ZnGaAlSe4 [I-4]; DFT (LDA); formation energy: -0.7 eV/atom
ordered Ta0.75Nb0.25 [Fm-3m]; SevenNet-l3i5 (machine-learned potential); formation energy: 0.0 eV/atom
TiSiO4 [F222]; SevenNet-0+D3(BJ) (machine-learned potential); formation energy: -2.9 eV/atom
Ti8Al2C3N3 [P3m1]; DFT (LDA) (remark: doubtful: it includes the strain energy of another functional's geometry); formation energy: -1.3 eV/atom
Ba4AlSn3 [Pmm2]; DFT (PBE); formation energy: -0.6 eV/atom
MoReTe4 [Cm]; optB88-vdW; formation energy: 0.0 eV/atom
Fe2Pt3Ni3 [P4mm]; DFT (PBEsol); formation energy: -0.1 eV/atom
ScInO3 [R32], R32 ordering, 88% unlike pairs; MACE-MPA-0 (machine-learned potential); formation energy: -2.7 eV/atom
Cr4VN5 [R-3m]; DFT (PBEsol) (remark: doubtful); formation energy: -0.6 eV/atom
6H-SiC [P63mc], initialized in form 2 of P63mc; PW91 (remark: doubtful: it includes the strain energy of another functional's geometry); formation energy: -0.3 eV/atom [lab value: formation enthalpy -0.338 eV/atom (6H, 298 K)]
Y5InN6 [C2/m]; DFT (LDA) (remark: doubtful: it includes the strain energy of another functional's geometry); formation energy: -1.8 eV/atom
Fe3Co2Ni [P-3m1]; MACE-MPA-0 (machine-learned potential); formation energy: 0.0 eV/atom
ZrTaSi2 [Pmc21]; PET-OMat-S (machine-learned potential); formation energy: -0.7 eV/atom
Nb3C2 [P63/mmc]; optB88-vdW (remark: doubtful: it includes the strain energy of another functional's geometry); formation energy: -0.4 eV/atom
ordered Ge0.75Si0.25O2 [Cmmm]; revPBE (remark: doubtful: it includes the strain energy of another functional's geometry); formation energy: -1.7 eV/atom
MgHgW2O8 [P2]; TPSS (remark: doubtful: it includes the strain energy of another functional's geometry); formation energy: -1.9 eV/atom
CuY3S3TeSe [P-6]; DFT (PBE) (remark: doubtful: it includes the strain energy of another functional's geometry); formation energy: -1.3 eV/atom
MgZnMo2O8 [P2]; DFT (PBE); formation energy: -2.1 eV/atom
NbReS2Se2 [P3m1]; PBE+D3(BJ); formation energy: -0.7 eV/atom
Ir2NiCu3 [P-3m1]; DFT (PBEsol) (remark: doubtful: it includes the strain energy of another functional's geometry); formation energy: 0.1 eV/atom
Ba3TaTi2O9 [P4/mmm]; MACE-MPA-0 (machine-learned potential); formation energy: -3.2 eV/atom
CuInCl4 [R-3m]; DFT (PBE) (remark: doubtful: it includes the strain energy of another functional's geometry); formation energy: -0.7 eV/atom
Au3Sn [Pm-3m]; PET-OMat-S (machine-learned potential); formation energy: 0.0 eV/atom
Ti3Nb2Cr3N8 [Pm]; DFT (r2SCAN) (remark: doubtful: it includes the strain energy of another functional's geometry); formation energy: -1.3 eV/atom